Simulation summary

| Compound | Space group | Case | Theory | Remark | Result |
|---|---|---|---|---|---|
| Au2Al3 | P-3m1 | - | WC | - | computed band gap Eg 0.00 eV |
| Ba2TiRuO6 | P4/mmm | - | MACE-MPA-0 (machine-learned potential) | - | Hill shear modulus 79.53 GPa; Hill-averaged Young's modulus 205.1 GPa; elastic constant C11 249.4 GPa; elastic constant C12 121.3 GPa; elastic constant C13 120.0 GPa; elastic constant C33 242.0 GPa |
| ordered PbS0.25Se0.75 | C2/m | - | MACE-MPA-0 (machine-learned potential) | without LO-TO splitting | highest Γ-point phonon frequency 173 cm-1 |
| C10H10FeN4O10 | P-1 | at 1.5 GPa | DFT-r2SCAN | - | electron effective mass m* 3.31 mₑ |
| CaTiGe2O7 | C2 | +1% (001) biaxial strain | DFT-HSE06 | - | unit cell dimension a 6.933 angstrom; b 8.548 angstrom; lattice parameter c 4.735 angstrom; ρ 4.162 g cm⁻³; mean nearest-neighbor separation 1.805 angstrom; shortest center-to-vertex distance in the O coordination polyhedron 1.723 angstrom |
| CsRb2RhO4 | I-4m2 | -1% strain applied along the [001] axis | CHGNet 0.3.0 (machine-learned potential) | - | cell volume per atom 22.8 A^3/atom |
| La3AsS3 | P2_1/m | - | DFT-r2SCAN | - | minimum optical phonon frequency ω_min at the Γ point (imaginary modes negative) 33.16 cm-1 |
| ScInSe2 | R-3m | - | DFT-r2SCAN | - | minimum optical phonon frequency ω_min at the Γ point (imaginary modes negative) 43.28 cm-1 |